Simulation summary

Crystal	Space group	System	Theory	Distance from the Be atom to its nearest neighbour, N (charge 0) [Å]	Displacement of the Be atom from the lattice site (charge 0) [Å]	Distance from the Be atom to its nearest neighbour, N (charge -1) [Å]	Displacement of the Be atom from the lattice site (charge -1) [Å]
GaAl7N8	Cm	Be on Ga's site, an ordered alloy	DD-RSH-CAM	1.72	0.42	1.83	0.02